Al1 Hg1 O2 (space group No. 166), under 4 GPa / DFT-PBEsol / lattice constant a: 2.860 Å / lattice constant c: 19.05 Å / density: 9.584 g/cm³ / mean distance to the nearest neighbour: 2.124 Å / shortest distance from Al to its first shell of neighbours: 1.913 Å / longest distance from Al to its first shell of neighbours: 1.913 Å
As1 Bi4 I1 O4 (space group No. 12), [001] axis strained uniaxially by +1.5% / DFT-r2SCAN / lattice constant a: 13.00 Å / lattice constant b: 3.902 Å / lattice constant c: 8.378 Å / density: 8.904 g/cm³ / mean distance to the nearest neighbour: 2.419 Å / shortest distance from Bi to its first shell of neighbours: 2.192 Å
delafossite AuAlO<sub>2</sub> (space group No. 166) / DFT-PBE / lattice constant a: 2.869 Å / lattice constant c: 19.02 Å / density: 9.406 g/cm³ / mean distance to the nearest neighbour: 2.128 Å / shortest distance from O to its first shell of neighbours: 1.920 Å / longest distance from O to its first shell of neighbours: 1.920 Å
Ge2 N4 Si1 (space group No. 122) / DFT-r2SCAN / lattice constant a: 6.728 Å / lattice constant c: 6.610 Å / density: 5.092 g/cm³ / mean distance to the nearest neighbour: 1.770 Å / shortest distance from Si to its first shell of neighbours: 1.739 Å / longest distance from Si to its first shell of neighbours: 1.739 Å
C3 Hf1 Ti2 (space group No. 12) / DFT-PBE / lattice constant a: 10.43 Å / lattice constant b: 3.154 Å / lattice constant c: 8.909 Å / density: 7.772 g/cm³ / mean distance to the nearest neighbour: 2.188 Å / β of the conventional cell: 115.2 °
Al3 Co1 (space group No. 123), (001) biaxial strain, ε = +2.4% / DFT-r2SCAN / lattice constant a: 2.794 Å / lattice constant c: 7.196 Å / density: 4.136 g/cm³ / mean distance to the nearest neighbour: 2.547 Å / shortest distance from Al to its first shell of neighbours: 2.465 Å / longest distance from Al to its first shell of neighbours: 2.948 Å
Cl4 I1 Rb5 (space group No. 123) / DFT-PBE / lattice constant a: 9.680 Å / lattice constant c: 4.209 Å / density: 2.931 g/cm³ / mean distance to the nearest neighbour: 3.391 Å / shortest distance from Cl to its first shell of neighbours: 3.317 Å / longest distance from Cl to its first shell of neighbours: 4.209 Å
Hf1 O8 Ti2 Zr1 (space group No. 115), (110) biaxial strain, ε = -0.8% / DFT-PBEsol / lattice constant a: 3.885 Å / lattice constant c: 10.01 Å / density: 5.425 g/cm³ / mean distance to the nearest neighbour: 1.974 Å / shortest distance from Ti to its first shell of neighbours: 1.959 Å / longest distance from Ti to its first shell of neighbours: 1.975 Å